Calculations on SrCu2N2 in P2/m (+0.75% biaxial strain in the (010) plane) with GGA-PBE yield a density of states within about 0.2 eV of the Fermi energy of 0.711 states/eV per atom, a strain energy per atom of 0.734 meV atom⁻¹ and a mean biaxial stress (tension positive) of 1.163 GPa. With r²SCAN, we obtain for HfZn$_{2}$Ga in P4/mmm a density of states within about 0.2 eV of the Fermi energy of 0.260 states/eV per atom, a mean carrier speed at the Fermi energy of 7.780 10⁵ m/s, a polycrystalline shear modulus in the Voigt-Reuss-Hill approximation of 76.01 GPa, a modulus of elasticity (Hill average) of 187.5 GPa, an elastic stiffness c11 of 207.7 GPa and an elastic stiffness c12 of 83.19 GPa.